CoNiZn2 [P4/mmm] by PBEsol → lowest optical phonon at the zone centre (negative if imaginary) 83.88 cm⁻¹
SrHfN2 [P4/nmm] by r2SCAN → volume 16.6 Å³/atom
BeMgSnSiP4 [I-4] by r2SCAN → density 3.072 g/cm³, mean distance to the nearest neighbour 2.312 Å, lattice constant a 5.437 Å, lattice constant c 11.12 Å, mean distance from the Mg site to its 4 nearest neighbours 2.480 Å
Ga4Al3Sb4As3 [R3m] by MACE-MPA-0 (machine-learned potential) (remark: without LO-TO splitting) → highest zone-center phonon 324 cm-1
CaCoAgGe2 [F222] by PBEsol+DMFT → largest lasting moment of a d shell in the paramagnet 0.680 μB, largest instantaneous moment of a d shell 1.517 μB, mass enhancement of the quasiparticles 1.908
brookite titanium(IV) oxide, -0.8% uniaxial strain parallel to [001] by PBEsol → energy relative to the unstrained cell 0.450 meV/atom, uniaxial stress, positive in tension -1.679 GPa
C15 NbCo2 by r2SCAN → density of states within about 0.2 eV of the Fermi level 1.475 states/eV per atom
Ta3W3Li4 [Amm2] by LDA (remark: doubtful: the cell and its end members may not have kept one structure) → energy of mixing from Ta3Li2 and W3Li2 in the I4/mmm structure 28.71 meV/atom
In3GaSe6 [R3], on the lattice of In3GaS6 by MACE-MPA-0 (machine-learned potential) (remark: without LO-TO splitting) → highest zone-center phonon 272 cm-1
Sn3P4 [P-43m] by PET-OMAD-S (machine-learned potential) → volume 24.3 Å³/atom
La2PTe [P4/mmm] by r2SCAN → formation energy -1.79 eV/atom
Rb2ZnGeS4 [I-42m], in the Rb2ZnGeSe4 lattice by PBEsol → calculated smallest direct gap 2.408 eV
Ga5PAs4 [I-4] by r²SCAN+SOC → hole mass (harmonic mean over directions) 0.136 m_e
Ti2PdAg [Fm-3m] by PBEsol+SOC → magnetic moment 0.27 μB/atom
TaNbAsP [Pmm2], biaxially strained by -3% in the (001) plane by SCAN → density of states within about 0.2 eV of the Fermi level 0.135 states/eV per atom
InGa4N2As3 [R3m], at 3 GPa by r2SCAN → volume 18.3 Å³/atom
HfTaN2 [P-3m1] by LDA+SOC → density of states within about 0.2 eV of the Fermi level 0.423 states/eV per atom, mean Fermi velocity 4.736 10⁵ m/s
ZrSi4C5 [P3m1] by SCAN+rVV10 → formation energy -0.18 eV/atom
CsPbGaCl6 [P312] by MACE-MPA-0+D3(BJ) (machine-learned potential) → formation energy -1.53 eV/atom
Ta2CAs [R3m] by r2SCAN → resistivity times mean free path, ρλ (in the basal plane) 10.72 10⁻¹⁶ Ω m², resistivity times mean free path, ρλ (along c) 8.898 10⁻¹⁶ Ω m²
CsZn4Bi3 [P4/mmm] by HSE06 → elastic constant C33 29.83 GPa, elastic constant C44 9.65 GPa, Poisson's ratio (Hill average) 0.310, longitudinal speed of sound in a polycrystal 2.295 km/s, transverse speed of sound in a polycrystal 1.204 km/s, elastic Debye temperature 128.4 K
L10 NiFe [P4/mmm], ε = +3% along [100], all other strain components zero by TPSS → calculated band gap 0.00 eV
MgHgS2 [I-42d] by PBEsol → electron effective mass 0.17 m_e
PtPdAgIn [Pmmm] by HSE06 → volume 16.7 Å³/atom
HgZn3Se3Te [Pmm2] by AM05+U → hole mass (harmonic mean over directions) 0.165 m_e
Mg4MnSe2Te3 [Imm2] by PBEsol+SOC (remark: not the ground state) → magnetic moment 0.50 μB/atom
SrCu3Si2 [P6/mmm], in the SrPt3Si2 lattice by PBEsol → resistivity from phonons at 300 K (in the basal plane) 30.70 μΩ cm, resistivity from phonons at 300 K (along c) 17.59 μΩ cm, electron-phonon coupling constant λ 0.696, electrons' mean free path at 300 K 4.792 nm
Y2VAu3 [R-3m] by rMS-RPBEl → magnetic moment 0.62 μB/atom
Hg3Al3S3IBr2 [P31m] by PBEsol → electron effective mass 0.26 m_e
Bi3SbNb4O16 [P1] by HSE06 → calculated band gap 3.66 eV
LuMgTi4Co6 [I4/mmm] by PET-OMat-S (machine-learned potential) (remark: without LO-TO splitting) → highest zone-center phonon 302 cm-1
B6Ge [R-3m] by SCAN+rVV10 → formation energy 0.07 eV/atom